| Compound | Space group | System | Method | Remark | Highest phonon wavenumber at q = 0 (without LO–TO splitting) [cm^-1] |
|---|---|---|---|---|---|
| Ti₅Ru | Cmmm | +1% [100] uniaxial strain | r²SCAN | without LO-TO splitting | 256 |